Calculated properties

| crystal | space group | case | method | result | lab value |
|---|---|---|---|---|---|
| tetragonal ScHfPb | P4/nmm | - | DFT-r2SCAN | crystallographic density D_x 9.964 g/cc; ⟨d_NN⟩ 3.022 Å; cell parameter a 4.258 Å; c 7.915 Å; average Pb-site bond length (9 nearest neighbors) 3.070 Å | - |
| rhombohedral Hf5Bi2N3 | R-3m | - | DFT-r2SCAN | crystallographic density D_x 13.93 g/cc; ⟨d_NN⟩ 2.431 Å; cell parameter a 3.305 Å; c 51.13 Å; average Bi-site bond length (12 nearest neighbors) 3.190 Å | - |
| trigonal SrVAsO6 | P312 | - | DFT-HSE06 | crystallographic density D_x 4.514 g/cc; ⟨d_NN⟩ 1.910 Å; cell parameter a 4.940 Å; c 5.386 Å; average Sr-site bond length (6 nearest neighbors) 2.540 Å | - |
| monoclinic ClI | P21/c | - | r2SCAN+D3(BJ) | crystallographic density D_x 3.902 g/cc; ⟨d_NN⟩ 2.594 Å; cell parameter a 7.219 Å; b-axis length 5.092 Å; c 7.518 Å; interaxial angle β in the conventional cell 90.01 deg | ClI (α, P21/c): density = 3.85 g/cm³ (273 K) |
| tetragonal AgCo3Al4 | P4/mmm | - | DFT-r2SCAN | crystallographic density D_x 6.535 g/cc; ⟨d_NN⟩ 2.484 Å; cell parameter a 2.811 Å; c 12.63 Å; average Ag-site bond length (8 nearest neighbors) 2.829 Å | - |
| rhombohedral Bi3InS6 | R-3m | ordered R-3m structure with 0% unlike-atom pairs | r2SCAN+D3(BJ) | crystallographic density D_x 6.180 g/cc; ⟨d_NN⟩ 2.724 Å; cell parameter a 3.952 Å; c 111.3 Å | - |
| fluorite-type palladium dihydride | - | - | DFT-PBEsol | crystallographic density D_x 8.397 g/cc; ⟨d_NN⟩ 1.910 Å; cell parameter a 4.410 Å; average H-site bond length (3 nearest neighbors) 1.910 Å | - |
| Ga2Sc3N5 | I4/mmm | - | DFT-HSE06 | crystallographic density D_x 5.348 g/cc; ⟨d_NN⟩ 2.158 Å; cell parameter a 3.122 Å; c 21.94 Å; average Sc-site bond length (6 nearest neighbors) 2.209 Å | - |